First-principles data

Q: What does r²SCAN give for the F interstitial at the CoSi2(111)/3C-SiC(111) coincidence interface with both sides Si-terminated (1 solute per 1.10 nm², 9:13 surface unit cell match, twist angle 13.9°, SiC strain 1.5% and 1.5%) (remark: not checked against measurements; an idealized interface, with no sites tried inside the SiC)?
A: The segregation energy from its most stable form, which pushes one Co off its site into an interstice, in bulk CoSi2 (negative if bound) (most stable site) is -1.97 eV.